First-principles data

compound  system  functional  remark  result
bare Ta(110)  surface Ta atom (bonded to H and 10 Ta, and to C of the adsorbate; 0.1 Å above the adsorbate-free surface's top heavy atom; one of 2 alike) beside the adsorbed product of the step OMe* → H2C=O* + H* (earlier: OMe is adsorbed alone), coverage 0.81 per nm²  r²SCAN ΔSCF on r²SCAN+rVV10 geometries  the product may have lower forms  core-level Ta 4f7/2 binding energy (from the Fermi level, calibrated to one measured line) 22.06 eV; core-level Ta 4f7/2 binding-energy shift (relative to the substrate's own line) 0.49 eV; initial-state part of the Ta 4f7/2 shift (relative to the substrate's own line) 0.55 eV; final-state (screening) part of the Ta 4f7/2 shift (relative to the substrate's own line) -0.06 eV
bare θ-TaN(0001), ending in Ta  surface Ta atom (bonded to 3 N, and to O of the adsorbate; level with the adsorbate-free surface's top heavy atom) beside reacted MeOH (split into CH3O (on Ta) and H (on Ta)), at a coverage of 1.12/nm²  r²SCAN ΔSCF on r²SCAN+rVV10 geometries  its lab check passed, but had no case like this; the surface is metastable, as it has a lower form; its calibration, in a metal, may not carry over; other products may be lower  core-level Ta 4f7/2 binding energy (from the Fermi level, calibrated to one measured line) 22.89 eV